Computed values

1. interstitial H near the SiO2/Si0.75Ge0.25(110) interface, with Si0.75Ge0.25 strained to match Si, 0.6 Å into the Si0.75Ge0.25 from interface 2, bonded to 1 O at charge +1, bonded to 1 Si at charge -1: HISS (remark: one site in one model; its depth differs with its charge; the same calculation in HSE06 missed its lab check) E(+1/-1) − EV, with EV of Si0.75Ge0.25 0.85 eV
2. dangling bond on a Si atom with two Si-Ge bonds and one Si-O bond near the interface of a HfO2/SiO2 gate stack on Si0.75Ge0.25(001) pseudomorphically strained to Si, d = 0.4 Å from interface 4 into Si0.75Ge0.25, lower Si0.75Ge0.25(001)/SiO2 interface: r2SCAN (remark: one site in one model; one charge is only metastable; the same calculation in HSE06 failed its lab check on Si and SiC) E(+1/0) − EV, with EV of Si0.75Ge0.25 -0.28 eV
3. a Si vacancy near the interface of pseudomorphic Si0.75Ge0.25 on Si(001), 3.4 Å into the Si0.75Ge0.25 from interface 1, at a site bonded to 4 Si: r2SCAN (remark: one site in one model; one charge is only metastable; a nearby site is lower; a lower state of another sort isn't counted; the same calculation in HSE06 missed its lab check) E(+1/0) − EV, with EV of Si0.75Ge0.25 -0.23 eV, E(-1/-2) − EV, with EV of Si0.75Ge0.25 -0.08 eV